Simulation summary

Ta₃Cu₂ [I4/mmm], P = 4 GPa / AM05 / theoretical band gap 0.00 eV